Computed values

At the scalar-relativistic CCSD(T) level, a two-atom system of uncharged Ca and V in free space (lowest electronic state found, head-on collision, by centre-of-mass energy) (remark: not checked against measurements; a point of its curve is missing) shows an apsis of the collision at 30 eV of 1.225 Å.

According to scalar-relativistic MP2, a two-atom system of uncharged Re and Tl in free space (lowest electronic state found, head-on collision, by centre-of-mass energy) (remark: not checked against measurements) has an apsis of the collision at 300 eV of 1.033 Å.